A15 trivanadium silicide in Pm3̄n, #223, substitutional antimony impurity at the silicon site (Sb_Si), 1 in 8 | PET-OMAD-S (machine-learned potential) | substitution energy 1.2 eV
hexagonal diamond (carbon), substitutional phosphorus atom (PC), 1 in 48 | MACE-MPA-0 (machine-learned potential) | substitution energy 3.6 eV